Compound & Symmetry & Case & Functional & Remark & Substitution energy [eV] \\
\hline
Ba$_2$N$_2$At & No. 2 & Ba-site Ca, 1 in 12 & GGA-PBEsol & - & 0.47 \\
LaNi$_6$Cu$_6$ & No. 12 & Ni-site Co (12-fold site), 1 in 12 & PET-OMat-S (machine-learned potential) & - & 0.47 \\
ZrPdSi & No. 62 & Si-site Ga, 1 in 8 & mBEEF & doubtful: it includes the strain energy of another functional's geometry & 0.62 \\
Ca$_5$Zn$_3$ & No. 69 & Zn-site Ag (site 2 of 3), 1 in 12 & PET-OMat-S (machine-learned potential) & - & -0.24 \\
Rh$_3$Te$_8$ & No. 148 & Te-site I (4-fold site), 1 in 24 & r2SCAN meta-GGA & - & 0.73 \\
Hf$_5$ZrC$_3$N$_3$ & No. 156 & Hf-site Ti (site 3 of 5), 1 in 15 & GGA-PBEsol & - & 0.41 \\
molybdenum trichloride oxide & No. 5 & O-site P, 1 in 6 & vdW-DF-cx & doubtful: it includes the strain energy of another functional's geometry & 4.39 \\
niobium digermanide & No. 153 & Nb-site Mn, 1 in 9 & HSE06 hybrid DFT & doubtful: it includes the strain energy of another functional's geometry & 2.13 \\
Y4AsSe3 & I4/mmm & Zr substituting for Y (next to 2 As and 4 Se), 1 in 16 & r2SCAN meta-GGA & - & 1.76 \\
In$_6$GaP$_4$As$_3$ & No. 8 & As-site Ge (next to 4 In), 1 in 9 & r2SCAN+SOC & doubtful: it includes the strain energy of another functional's geometry & 1.48 \\
Ti$_5$NbCo$_6$ & No. 12 & Co-site Fe (next to 5 Co, 2 Nb and 6 Ti), 1 in 12 & r2SCAN meta-GGA & - & 0.50 \\
In$_3$Ga$_2$AlSb$_6$ & No. 115 & Ga-site Sn, 1 in 4 & DFT-LDA & doubtful: it includes the strain energy of another functional's geometry & 0.69 \\
Sr$_3$HfV$_2$O$_9$ & No. 164 & vanadium-site Fe, 1 in 4 & BEEF-vdW & doubtful: it includes the strain energy of another functional's geometry & 3.86 \\
Cs$_4$In$_2$S$_5$ & No. 2 & Cs-site Ba (3-fold site), 1 in 16 & HSE06 hybrid DFT & - & 0.04 \\
MgSc$_2$Si$_2$ & No. 127 & Sc-site Nb, 1 in 12 & HSE06 hybrid DFT & - & 0.93 \\
Ta$_2$W$_3$Mo$_2$ & No. 12 & Ta-site Ti, 1 in 8 & r2SCAN meta-GGA & - & 0.19 \\
ordered AlSCl$_{0.5}$Br$_{0.5}$ & No. 8 & S-site Se (site 2 of 2), 1 in 12 & MACE-MPA-0+D3(BJ) (machine-learned potential) & - & 0.47 \\
CuAl2-type Ta$_2$Ni & No. 140 & Ni-site vanadium, 1 in 8 & HSE06 hybrid DFT & - & 1.36 \\
BaAg$_2$SnSe$_3$Te & No. 1 & Sn-site In, 1 in 4 & TM & doubtful: it includes the strain energy of another functional's geometry & -0.16 \\
In$_6$P$_5$As & No. 115 & P-site S (site 2 of 3), 1 in 10 & r2SCAN meta-GGA & - & 0.30 \\
ordered In$_{0.5}$Ga$_{0.5}$Se$_{0.875}$Te$_{0.125}$ & No. 6 & In-site Pb (site 1 of 4), 1 in 8 & r2SCAN+D3(BJ) & - & 1.52 \\
elemental silicon & No. 11 & substitutional P (site 6 of 9), 1 in 36 & HSE06 hybrid DFT & doubtful: it includes the strain energy of another functional's geometry & 0.44 \\
molybdenum mononitride & No. 194 & Mo-site Lu (site 1 of 2), 1 in 16 & SCAN & doubtful: it includes the strain energy of another functional's geometry & -2.28 \\
Hf$_4$BC$_3$ & No. 221 & B-site N, 1 in 4 & SevenNet-0 (machine-learned potential) & - & -3.81 \\